Relaxed structures from a DFT study of the CsCl-type IrAl(110) / 7 atomic planes of N-terminated rock-salt TaN(111) / CsCl-type IrAl(110) junction

They can include metastable forms and reference structures, such as a clean host or a free molecule. Learned potentials proposed many of the starting structures, and made any amorphous part.

The stack (Al80Ir80N48Ta36), relaxed in r2SCAN under constraints:
244
Lattice="6.064 0 0 0 16.6742 0 0 0 41" pbc="T T F"
Ir 0.88 1.357 5.435
Ir 3.912 1.357 5.435
Al 2.396 3.442 5.435
Al 5.428 3.442 5.435
Ir 0.88 5.526 5.435
Ir 3.912 5.526 5.435
Al 2.396 7.61 5.435
Al 5.428 7.61 5.435
Ir 0.88 9.695 5.435
Ir 3.912 9.695 5.435
Al 2.396 11.779 5.435
Al 5.428 11.779 5.435
Ir 0.88 13.863 5.435
Ir 3.912 13.863 5.435
Al 2.396 15.947 5.435
Al 5.428 15.947 5.435
Al 2.396 1.357 7.55
Al 5.428 1.357 7.55
Ir 0.88 3.442 7.55
Ir 3.912 3.442 7.55
Al 2.396 5.526 7.55
Al 5.428 5.526 7.55
Ir 0.88 7.61 7.55
Ir 3.912 7.61 7.55
Al 2.396 9.695 7.55
Al 5.428 9.695 7.55
Ir 0.88 11.779 7.55
Ir 3.912 11.779 7.55
Al 2.396 13.863 7.55
Al 5.428 13.863 7.55
Ir 0.88 15.947 7.55
Ir 3.912 15.947 7.55
Ir 0.871 1.391 9.614
Ir 3.904 1.39 9.619
Ir 0.881 13.828 9.632
Ir 3.91 13.825 9.627
Al 2.38 15.93 9.567
Al 5.425 15.928 9.604
Al 2.4 3.5 9.669
Al 5.426 3.502 9.67
Ir 0.886 5.553 9.717
Ir 3.916 5.568 9.701
Al 2.402 7.604 9.737
Al 5.437 7.604 9.737
Ir 0.886 9.672 9.684
Ir 3.92 9.673 9.684
Al 2.401 11.752 9.665
Al 5.432 11.75 9.668
Al 2.32 1.383 11.649
Al 5.462 1.394 11.647
Ir 0.896 15.884 11.627
Ir 3.852 15.916 11.579
Ir 3.918 3.513 11.746
Ir 0.89 3.519 11.801
Ir 0.899 11.781 11.759
Ir 3.918 11.769 11.76
Al 2.411 13.828 11.824
Al 5.428 13.821 11.778
Ir 0.892 7.619 11.869
Ir 3.931 7.626 11.868
Al 2.414 9.68 11.857
Al 5.453 9.685 11.86
Al 2.426 5.577 11.994
Al 5.43 5.576 11.987
Al 5.303 15.969 13.491
Ir 0.843 1.262 13.646
Ir 3.858 1.342 13.553
Ir 0.928 9.713 13.89
Ir 3.947 9.713 13.881
Ir 0.871 13.912 13.902
Ir 3.981 13.857 13.88
Al 2.431 15.915 13.916
Al 5.465 3.367 14.016
Al 2.412 11.844 14.035
Al 5.473 11.832 13.976
Al 2.372 3.362 14.083
Ir 0.917 5.512 14.118
Ir 3.951 5.489 14.135
Al 5.479 7.657 14.412
Al 2.449 7.668 14.451
Ta 3.992 1.596 15.931
N 1.16 10.557 15.859
N 3.871 10.554 15.87
Ta 5.943 15.456 15.918
N 5.623 2.641 16.06
N 2.368 2.743 16.064
N 1.287 0.061 16.256
N 0.964 5.599 16.34
N 4.002 5.636 16.371
N 2.496 7.977 16.415
N 5.53 7.986 16.375
N 4.251 16.415 16.434
Ta 1.014 12.602 16.688
Ta 4.039 12.62 16.653
Ta 5.551 10.026 16.767
Ta 5.507 4.346 17.027
N 5.568 13.943 17.044
N 2.53 13.974 16.997
Ta 2.517 4.354 17.107
Ta 2.511 9.916 17.214
Ta 0.97 1.77 17.471
Ta 2.657 15.921 17.505
Ta 0.975 7.19 17.55
Ta 4.02 7.221 17.584
N 5.571 11.708 18.15
N 2.543 11.764 18.188
N 4.036 3.744 18.391
N 0.924 3.833 18.38
N 0.914 9.17 18.444
N 4.103 9.192 18.464
N 2.6 0.974 18.687
N 5.628 0.984 18.711
N 4.017 15.118 18.949
N 1.129 15.155 18.929
N 2.514 6.699 19.043
N 5.531 6.704 19.053
Ta 2.555 13.642 19.141
Ta 5.604 13.77 19.078
Ta 2.499 2.942 19.589
Ta 5.429 2.907 19.716
Ta 1.047 10.982 19.675
Ta 4.071 10.997 19.683
Ta 4.204 0.188 19.962
Ta 2.517 8.788 20.005
Ta 5.557 8.773 19.997
Ta 1.065 0.154 20.091
Ta 1.009 6.127 20.54
Ta 4.024 5.999 20.603
N 1.05 13.071 20.638
N 4.097 13.065 20.627
N 5.61 4.651 20.734
N 2.435 4.614 20.754
N 0.965 2.122 20.994
N 4 2.108 20.968
N 2.65 10.6 21.236
N 5.526 10.578 21.217
N 2.642 15.942 21.303
N 5.592 16.027 21.291
N 1.021 8.006 21.493
N 4.057 8.062 21.529
Ta 5.608 12.548 22.097
Ta 2.59 12.579 22.13
Ta 2.595 1.329 22.21
Ta 0.906 3.85 22.176
Ta 1.053 9.853 22.468
N 4.06 5.828 22.638
Ta 1.046 15.416 22.574
N 1.034 5.797 22.684
Ta 4.121 15.424 22.656
Ta 4.077 9.743 22.911
Ta 2.55 7.169 22.993
Ta 5.589 7.15 23.028
N 5.375 3.355 23.247
N 1.069 11.793 23.265
N 4.098 11.784 23.306
N 5.626 14.133 23.309
N 2.6 14.171 23.34
N 2.276 3.034 23.426
N 1.197 0.352 23.616
N 4.005 0.457 23.621
Ta 5.637 1.501 23.75
Ta 3.684 4.315 23.763
N 2.406 9.215 23.822
N 5.756 9.217 23.811
Al 1.116 12.102 25.23
Al 4.149 12.113 25.268
Ir 5.677 14.282 25.545
Al 1.152 7.926 25.647
Ir 2.647 14.259 25.563
Al 1.193 16.408 25.598
Al 4.155 7.939 25.705
Al 4.163 16.404 25.665
Al 1.133 3.855 25.765
Ir 2.693 5.859 25.779
Ir 5.647 5.914 25.801
Ir 2.636 10.058 25.792
Ir 5.682 10.058 25.8
Ir 2.722 1.834 26.035
Ir 5.771 1.754 26.127
Al 4.326 3.801 26.189
Al 1.138 14.193 27.686
Al 4.199 14.195 27.694
Al 1.151 10.09 27.824
Al 4.175 10.085 27.822
Ir 5.698 12.144 27.813
Ir 2.672 12.151 27.812
Al 1.153 5.943 27.857
Al 4.2 5.95 27.903
Ir 2.666 7.99 27.922
Ir 5.711 8.001 27.922
Ir 2.675 16.252 27.88
Ir 5.711 16.257 27.934
Al 1.244 1.714 28.032
Al 4.167 1.702 28.033
Ir 2.669 3.886 28.054
Ir 5.777 3.855 28.102
Al 1.162 12.167 29.944
Al 4.192 12.167 29.945
Ir 2.684 5.942 30.049
Al 1.163 8.019 30.017
Al 4.196 8.02 30.014
Ir 2.678 10.098 29.997
Ir 5.709 10.097 29.997
Ir 2.678 14.217 29.964
Ir 5.712 14.202 29.98
Al 1.164 16.271 30.013
Al 4.202 16.269 30.011
Ir 2.693 1.705 30.067
Ir 5.724 1.706 30.062
Al 1.184 3.84 30.114
Al 4.203 3.842 30.078
Ir 5.718 5.945 30.054
Al 1.168 1.739 32.132
Al 4.2 1.739 32.132
Ir 2.684 3.823 32.132
Ir 5.716 3.823 32.132
Al 1.168 5.907 32.132
Al 4.2 5.907 32.132
Ir 2.684 7.992 32.132
Ir 5.716 7.992 32.132
Al 1.168 10.076 32.132
Al 4.2 10.076 32.132
Ir 2.684 12.16 32.132
Ir 5.716 12.16 32.132
Al 1.168 14.245 32.132
Al 4.2 14.245 32.132
Ir 2.684 16.329 32.132
Ir 5.716 16.329 32.132
Ir 2.684 1.739 34.247
Ir 5.716 1.739 34.247
Al 1.168 3.823 34.247
Al 4.2 3.823 34.247
Ir 2.684 5.907 34.247
Ir 5.716 5.907 34.247
Al 1.168 7.992 34.247
Al 4.2 7.992 34.247
Ir 2.684 10.076 34.247
Ir 5.716 10.076 34.247
Al 1.168 12.16 34.247
Al 4.2 12.16 34.247
Ir 2.684 14.245 34.247
Ir 5.716 14.245 34.247
Al 1.168 16.329 34.247
Al 4.2 16.329 34.247

The stack (Al80Ir80N48Ta36), relaxed in r2SCAN under constraints:
244
Lattice="6.064 0 0 0 16.6742 0 0 0 41" pbc="T T F"
Al 0.072 1.219 5.09
Al 3.104 1.219 5.09
Ir 1.588 3.303 5.09
Ir 4.62 3.303 5.09
Al 0.072 5.387 5.09
Al 3.104 5.387 5.09
Ir 1.588 7.471 5.09
Ir 4.62 7.471 5.09
Al 0.072 9.556 5.09
Al 3.104 9.556 5.09
Ir 1.588 11.64 5.09
Ir 4.62 11.64 5.09
Al 0.072 13.724 5.09
Al 3.104 13.724 5.09
Ir 1.588 15.808 5.09
Ir 4.62 15.808 5.09
Ir 1.588 1.219 7.205
Ir 4.62 1.219 7.205
Al 0.072 3.303 7.205
Al 3.104 3.303 7.205
Ir 1.588 5.387 7.205
Ir 4.62 5.387 7.205
Al 0.072 7.471 7.205
Al 3.104 7.471 7.205
Ir 1.588 9.556 7.205
Ir 4.62 9.556 7.205
Al 0.072 11.64 7.205
Al 3.104 11.64 7.205
Ir 1.588 13.724 7.205
Ir 4.62 13.724 7.205
Al 0.072 15.808 7.205
Al 3.104 15.808 7.205
Al 0.077 1.224 9.298
Al 3.099 1.224 9.294
Ir 1.587 3.314 9.309
Ir 4.622 3.307 9.319
Al 0.073 5.39 9.32
Al 3.105 5.389 9.32
Ir 1.589 7.467 9.318
Ir 4.62 7.476 9.326
Al 0.073 9.555 9.324
Al 3.103 9.555 9.323
Ir 1.585 11.633 9.318
Ir 4.621 11.635 9.317
Al 0.068 13.719 9.303
Al 3.107 13.718 9.3
Ir 1.588 15.807 9.3
Ir 4.619 15.81 9.301
Ir 1.594 1.224 11.366
Ir 4.615 1.207 11.369
Ir 1.59 5.383 11.418
Ir 4.622 5.387 11.402
Ir 1.587 9.533 11.406
Ir 4.62 9.582 11.423
Ir 1.592 13.734 11.36
Ir 4.615 13.73 11.383
Al 0.06 15.805 11.447
Al 0.079 3.31 11.483
Al 3.102 3.306 11.473
Al 0.063 7.472 11.482
Al 3.116 7.472 11.485
Al 0.076 11.639 11.497
Al 3.095 11.642 11.478
Al 3.112 15.807 11.47
Al 0.036 1.246 13.515
Ir 4.608 3.313 13.469
Ir 4.627 7.461 13.484
Ir 1.604 11.632 13.479
Ir 1.503 15.831 13.476
Al 3.146 1.144 13.552
Ir 1.616 3.213 13.609
Ir 1.59 7.477 13.584
Ir 4.579 11.739 13.588
Al 0.135 13.712 13.577
Al 3.038 13.817 13.58
Ir 4.702 15.789 13.559
Al 0.121 5.351 13.669
Al 3.06 5.368 13.672
Al 0.049 9.591 13.669
Al 3.127 9.568 13.678
Ta 0.152 15.941 15.904
Ta 4.554 13.006 16.012
Ta 1.672 2.336 16.103
Ta 1.622 7.612 16.105
N 1.632 0.409 16.544
N 0.13 14.022 16.499
N 4.718 0.238 16.796
N 0.103 8.593 16.795
N 3.144 8.596 16.785
N 3.114 14.051 16.792
N 3.243 3.101 16.916
N 1.634 5.784 16.859
N 4.644 11.322 16.908
N 0.095 3.099 16.958
N 4.671 5.786 16.992
N 1.612 11.379 16.955
Ta 1.589 13.178 17.663
Ta 3.163 4.839 17.817
Ta 0.138 4.868 17.826
Ta 0.079 10.271 17.808
Ta 3.137 10.273 17.805
Ta 4.744 1.823 17.857
Ta 3.112 16.038 18.006
Ta 4.658 7.677 18.058
N 1.575 15.09 19.048
N 3.146 1.383 19.134
N 4.55 15.105 19.122
N 4.655 9.749 19.169
N 0.037 1.293 19.291
N 1.648 4.146 19.289
N 4.627 4.111 19.27
N 0.067 6.668 19.269
N 3.161 6.661 19.262
N 1.579 9.699 19.274
N 0.144 12.335 19.255
N 3.03 12.324 19.28
Ta 3.185 8.58 20.216
Ta 0.019 14.36 20.152
Ta 4.542 0.228 20.343
Ta 1.623 0.328 20.26
Ta 0 8.528 20.295
Ta 3.095 14.041 20.348
Ta 0.165 3.178 20.489
Ta 1.613 6.039 20.485
Ta 4.707 11.552 20.539
Ta 3.085 3.079 20.573
Ta 1.523 11.501 20.618
Ta 4.689 5.719 20.681
N 4.67 2.113 21.541
N 3.059 15.935 21.543
N 4.564 7.744 21.579
N 1.678 7.756 21.554
N 3.129 10.382 21.56
N 1.547 13.42 21.571
N 4.641 13.413 21.564
N 0.08 15.969 21.562
N 1.561 2.023 21.698
N 0.158 4.976 21.711
N 0.053 10.332 21.666
N 3.133 4.99 21.784
Ta 1.596 4.043 22.827
Ta 0.05 12.405 22.776
Ta 6.027 1.585 22.977
Ta 1.57 9.81 23.03
Ta 4.629 9.811 23.027
Ta 1.545 15.242 23.015
Ta 4.57 15.213 23.007
Ta 3.118 6.905 23.169
N 0.037 14.296 23.841
N 1.464 0.306 23.917
N 4.613 0.308 23.874
N 3.095 8.702 23.879
N 0.064 8.76 23.927
N 6.053 3.17 24.038
N 1.594 6.029 24.04
N 1.564 11.486 24.05
N 4.605 11.489 24.04
N 3.074 14.298 23.974
N 3.075 2.998 24.29
N 4.578 6.059 24.333
Ta 3.036 1.071 24.73
Ta 3.086 12.471 24.729
Ta 0.154 7.074 24.821
Ta 4.555 4.141 24.93
Ir 3.091 0.198 27.224
Ir 0.129 8.347 27.245
Al 1.581 10.517 27.155
Al 4.659 10.494 27.164
Ir 3.118 12.608 27.249
Al 1.648 14.717 27.161
Al 4.587 14.735 27.164
Al 4.672 2.166 27.318
Al 1.562 2.268 27.28
Ir 0.006 4.297 27.274
Al 1.67 6.269 27.254
Al 4.573 6.373 27.257
Ir 0.08 12.625 27.349
Ir 0.1 0.098 27.364
Ir 3.204 4.255 27.358
Ir 3.104 8.454 27.354
Al 4.632 8.446 29.336
Al 1.592 12.613 29.348
Al 1.606 0.106 29.36
Al 4.629 0.102 29.35
Al 1.596 4.278 29.363
Al 4.648 4.28 29.386
Al 1.613 8.444 29.355
Ir 0.088 10.504 29.41
Ir 3.12 10.552 29.427
Al 4.645 12.613 29.351
Ir 0.086 14.699 29.431
Ir 3.118 14.703 29.415
Ir 0.092 2.204 29.464
Ir 3.114 2.187 29.467
Ir 0.093 6.355 29.451
Ir 3.116 6.351 29.473
Ir 0.086 0.105 31.514
Ir 3.12 0.097 31.525
Al 1.609 2.187 31.539
Al 4.631 2.188 31.535
Ir 0.089 4.276 31.532
Ir 3.119 4.278 31.533
Al 1.601 6.367 31.533
Al 4.64 6.367 31.531
Ir 0.087 8.451 31.516
Ir 3.122 8.452 31.515
Al 1.605 10.53 31.51
Al 4.635 10.531 31.509
Ir 0.088 12.609 31.507
Ir 3.119 12.618 31.515
Al 1.603 14.696 31.513
Al 4.635 14.695 31.513
Al 1.604 0.108 33.628
Al 4.636 0.108 33.628
Ir 0.088 2.192 33.628
Ir 3.12 2.192 33.628
Al 1.604 4.276 33.628
Al 4.636 4.276 33.628
Ir 0.088 6.361 33.628
Ir 3.12 6.361 33.628
Al 1.604 8.445 33.628
Al 4.636 8.445 33.628
Ir 0.088 10.529 33.628
Ir 3.12 10.529 33.628
Al 1.604 12.613 33.628
Al 4.636 12.613 33.628
Ir 0.088 14.698 33.628
Ir 3.12 14.698 33.628
Ir 0.088 0.108 35.742
Ir 3.12 0.108 35.742
Al 1.604 2.192 35.742
Al 4.636 2.192 35.742
Ir 0.088 4.276 35.742
Ir 3.12 4.276 35.742
Al 1.604 6.361 35.742
Al 4.636 6.361 35.742
Ir 0.088 8.445 35.742
Ir 3.12 8.445 35.742
Al 1.604 10.529 35.742
Al 4.636 10.529 35.742
Ir 0.088 12.613 35.742
Ir 3.12 12.613 35.742
Al 1.604 14.698 35.742
Al 4.636 14.698 35.742

The stack (Al80Ir80N48Ta36), relaxed in r2SCAN under constraints:
244
Lattice="6.064 0 0 0 16.6742 0 0 0 41" pbc="T T F"
Al 0.072 1.219 5.09
Al 3.104 1.219 5.09
Ir 1.588 3.303 5.09
Ir 4.62 3.303 5.09
Al 0.072 5.387 5.09
Al 3.104 5.387 5.09
Ir 1.588 7.471 5.09
Ir 4.62 7.471 5.09
Al 0.072 9.556 5.09
Al 3.104 9.556 5.09
Ir 1.588 11.64 5.09
Ir 4.62 11.64 5.09
Al 0.072 13.724 5.09
Al 3.104 13.724 5.09
Ir 1.588 15.808 5.09
Ir 4.62 15.808 5.09
Ir 1.588 1.219 7.205
Ir 4.62 1.219 7.205
Al 0.072 3.303 7.205
Al 3.104 3.303 7.205
Ir 1.588 5.387 7.205
Ir 4.62 5.387 7.205
Al 0.072 7.471 7.205
Al 3.104 7.471 7.205
Ir 1.588 9.556 7.205
Ir 4.62 9.556 7.205
Al 0.072 11.64 7.205
Al 3.104 11.64 7.205
Ir 1.588 13.724 7.205
Ir 4.62 13.724 7.205
Al 0.072 15.808 7.205
Al 3.104 15.808 7.205
Al 0.072 1.243 9.296
Al 3.104 1.243 9.296
Ir 1.588 3.327 9.337
Ir 4.62 3.327 9.337
Al 0.072 9.524 9.333
Al 3.104 9.524 9.333
Ir 1.588 11.609 9.307
Ir 4.62 11.609 9.307
Al 0.072 13.709 9.258
Al 3.104 13.709 9.258
Ir 1.588 15.814 9.275
Ir 4.62 15.814 9.275
Al 0.072 5.407 9.352
Al 3.104 5.407 9.352
Ir 1.588 7.469 9.356
Ir 4.62 7.469 9.356
Ir 1.588 13.713 11.311
Ir 4.62 13.713 11.311
Ir 1.588 1.216 11.383
Ir 4.62 1.216 11.383
Al 0.072 11.604 11.432
Al 3.104 11.604 11.432
Al 0.072 15.819 11.364
Al 3.104 15.819 11.364
Al 0.072 3.326 11.499
Al 3.104 3.326 11.499
Ir 1.588 5.418 11.488
Ir 4.62 5.418 11.488
Ir 1.588 9.527 11.471
Ir 4.62 9.527 11.471
Al 0.072 7.463 11.609
Al 3.104 7.463 11.609
Al 0.072 13.738 13.403
Al 3.104 13.738 13.403
Ir 1.588 11.686 13.525
Ir 4.62 11.686 13.525
Ir 1.588 15.756 13.459
Ir 4.62 15.756 13.459
Al 0.072 1.214 13.573
Al 3.104 1.214 13.573
Ir 1.589 3.275 13.561
Ir 4.621 3.275 13.561
Al 0.072 5.342 13.74
Al 3.104 5.341 13.741
Al 0.072 9.576 13.686
Al 3.104 9.576 13.687
Ir 1.589 7.477 13.856
Ir 4.62 7.477 13.856
Ta 1.585 12.714 15.849
Ta 4.616 12.714 15.849
Ta 0.071 15.935 15.755
Ta 3.103 15.936 15.756
Ta 1.589 2.038 15.949
Ta 4.619 2.038 15.949
N 0.068 13.886 16.229
N 3.1 13.886 16.229
Ta 1.588 7.337 16.441
Ta 4.616 7.337 16.441
N 1.586 0.118 16.656
N 4.619 0.118 16.656
N 0.072 2.827 16.922
N 3.103 2.832 16.922
N 1.59 11.105 16.902
N 4.615 11.105 16.902
N 1.586 5.509 17.011
N 4.619 5.509 17.011
N 0.07 8.252 17.345
N 3.102 8.255 17.35
Ta 0.069 4.517 18.017
Ta 3.101 4.523 18.023
Ta 0.07 10.396 18.031
Ta 3.102 10.397 18.05
N 1.578 9.492 19.263
N 4.626 9.491 19.263
N 1.591 14.788 19.347
N 4.615 14.788 19.347
N 1.587 3.706 19.402
N 4.618 3.706 19.402
N 0.071 6.078 19.41
N 3.103 6.085 19.417
N 0.07 11.852 19.431
N 3.102 11.84 19.453
N 0.071 0.795 19.563
N 3.104 0.795 19.561
Ta 0.07 8.062 19.736
Ta 3.102 8.08 19.755
Ta 0.071 13.814 20.115
Ta 3.103 13.792 20.124
Ta 1.59 16.631 20.472
Ta 4.619 16.631 20.472
Ta 0.072 2.636 20.651
Ta 3.104 2.637 20.655
Ta 1.587 5.463 20.79
Ta 4.618 5.463 20.791
Ta 1.557 11.098 20.826
Ta 4.649 11.098 20.826
N 1.577 7.513 21.209
N 4.628 7.513 21.209
N 1.587 12.959 21.484
N 4.617 12.959 21.484
N 1.588 1.725 21.552
N 4.619 1.725 21.552
N 3.103 9.932 21.637
N 0.07 15.364 21.643
N 3.102 15.37 21.646
N 0.071 4.484 21.654
N 3.103 4.485 21.655
N 0.07 9.941 21.695
Ta 1.573 8.866 22.753
Ta 4.632 8.865 22.753
Ta 1.587 14.501 23.001
Ta 4.618 14.501 23.001
N 0.071 7.954 23.803
N 3.103 7.979 23.789
N 0.07 13.507 23.963
N 3.102 13.506 23.962
N 1.586 10.697 24.06
N 4.62 10.697 24.06
N 1.586 16.209 24.069
N 4.619 16.209 24.069
N 0.071 2.322 24.323
N 3.103 2.322 24.322
N 1.596 5.28 24.734
N 4.616 5.28 24.733
Ta 0.071 11.697 24.73
Ta 3.103 11.694 24.727
Ta 0.07 0.394 25.016
Ta 3.102 0.394 25.016
Ta 0.073 6.472 25.028
Ta 3.105 6.494 25.014
Ta 1.588 3.214 25.199
Ta 4.619 3.214 25.199
Al 1.585 9.641 27.289
Al 4.619 9.641 27.289
Ir 0.07 11.748 27.266
Ir 3.102 11.748 27.263
Al 1.586 13.867 27.284
Al 4.618 13.867 27.284
Al 1.586 1.313 27.382
Al 4.618 1.312 27.382
Ir 0.07 7.527 27.367
Ir 3.102 7.529 27.363
Ir 0.069 15.925 27.428
Ir 3.101 15.925 27.428
Ir 0.071 3.448 27.497
Ir 3.103 3.445 27.499
Al 1.59 5.471 27.51
Al 4.615 5.471 27.51
Al 1.586 11.742 29.44
Al 4.618 11.742 29.44
Al 1.586 7.596 29.496
Al 4.617 7.596 29.496
Ir 0.07 9.664 29.512
Ir 3.102 9.664 29.511
Ir 0.07 13.803 29.527
Ir 3.102 13.802 29.527
Al 1.586 15.891 29.493
Al 4.618 15.891 29.493
Ir 0.07 1.323 29.586
Ir 3.102 1.322 29.587
Al 1.586 3.396 29.591
Al 4.618 3.396 29.591
Ir 0.07 5.502 29.628
Ir 3.102 5.502 29.628
Al 1.586 9.668 31.642
Al 4.618 9.668 31.642
Ir 0.07 11.733 31.635
Ir 3.102 11.733 31.635
Al 1.586 13.81 31.64
Al 4.618 13.81 31.64
Ir 0.07 15.893 31.648
Ir 3.102 15.893 31.648
Al 1.586 1.302 31.674
Al 4.618 1.302 31.674
Ir 0.07 3.403 31.689
Ir 3.102 3.403 31.689
Al 1.586 5.503 31.699
Al 4.618 5.503 31.699
Ir 0.07 7.591 31.656
Ir 3.102 7.591 31.656
Ir 0.07 1.317 33.769
Ir 3.102 1.317 33.769
Al 1.586 3.401 33.769
Al 4.618 3.401 33.769
Ir 0.07 5.486 33.769
Ir 3.102 5.486 33.769
Al 1.586 7.57 33.769
Al 4.618 7.57 33.769
Ir 0.07 9.654 33.769
Ir 3.102 9.654 33.769
Al 1.586 11.738 33.769
Al 4.618 11.738 33.769
Ir 0.07 13.823 33.769
Ir 3.102 13.823 33.769
Al 1.586 15.907 33.769
Al 4.618 15.907 33.769
Al 1.586 1.317 35.883
Al 4.618 1.317 35.883
Ir 0.07 3.401 35.883
Ir 3.102 3.401 35.883
Al 1.586 5.486 35.883
Al 4.618 5.486 35.883
Ir 0.07 7.57 35.883
Ir 3.102 7.57 35.883
Al 1.586 9.654 35.883
Al 4.618 9.654 35.883
Ir 0.07 11.738 35.883
Ir 3.102 11.738 35.883
Al 1.586 13.823 35.883
Al 4.618 13.823 35.883
Ir 0.07 15.907 35.883
Ir 3.102 15.907 35.883
